Simulation summary

At the PET-MAD-S 1.6 (machine-learned potential) level, tetragonal intermetallic AlW3 (space group #123) (remark: without LO-TO splitting) shows a highest optical phonon frequency at Γ of 339 1/cm. At the r2SCAN+D3(BJ) level, monoclinic Bi2Sb2SeSTe4 (space group #10) shows a mean bond length at the Se site for 6-fold coordination of 3.038 Å and a mean bond length at the S site for 6-fold coordination of 2.977 Å. At the r2SCAN meta-GGA level, rhombohedral vanadium lead oxide VPbO2 (space group #166) shows a total magnetic moment per atom of 0.48 μ_B/atom. According to DFT (PBEsol), Rb2P2SO5 (space group Imm2) (remark: doubtful) has a lattice constant c of 7.802 Å. At the DFT (PBEsol) level, tetragonal intermetallic BaSr2Zn (space group #99) shows an electronic DOS in a window of about ±0.2 eV centered on the Fermi energy of 1.029 states/eV per atom, a Hill-averaged shear modulus GH of 11.35 GPa, a Hill-averaged Young's modulus of 27.69 GPa, a single-crystal elastic constant C11 of 35.84 GPa, a single-crystal elastic constant C12 of 5.50 GPa and a single-crystal elastic constant C13 of 9.89 GPa. At the r2SCAN+D3(BJ)-ATM level, monoclinic potassium lanthanum titanium oxide KLaTi2O6 (space group #12) shows a lowest zone-center optical phonon frequency (negative if imaginary) of 34.57 1/cm, an average high-frequency dielectric constant of 3.497 and a directionally averaged long-wavelength refractive index of 1.870. According to DFT (PBEsol), orthorhombic lead tin sulfide Pb3SnS4 (space group #38) has a formation energy of -0.53 eV/atom. According to BEEF-vdW, tetragonal K2MoOF5 (space group #107) (remark: doubtful) has a hole conductivity effective mass (directional harmonic mean) of 8.778 m₀.